DFT results

Task: estimate the Boltzmann equation in r2SCAN, with Zn's mass set to 200.6 result for tetragonal BeZnSe2 in No. 122 (temperature: 300, grain: 20, mass of: Zn, mass: 200.6).
Answer: average lattice thermal conductivity at 300 K (BTE, r2SCAN) with the atomic mass of one element changed 9.04 W m-1 K-1, phonon thermal conductivity κph in the highest-κ direction at 300 K, from the Boltzmann equation with r2SCAN and a modified mass for one element 9.10 W m-1 K-1, smallest principal component of the lattice thermal conductivity tensor at 300 K from the Boltzmann transport equation with r²SCAN and a modified mass for one element 9.01 W m-1 K-1, lattice thermal conductivity anisotropy κ_max/κ_min at 300 K with one element's mass changed (BTE, r2SCAN) 1.01, mean phonon thermal conductivity of the isotopically pure crystal at 300 K from the Boltzmann transport equation in r2SCAN, with the mass of one element altered 9.49 W m-1 K-1 and average phonon linewidth-to-frequency ratio at 300 K from the r2SCAN Boltzmann transport equation with the mass of one element modified 0.79 %

Task: estimate the r2SCAN+rVV10 result for the (11-2) surface plane of monoclinic In3Ca4Ge4 in No. 12.
Answer: γ_surf 0.76 J m-2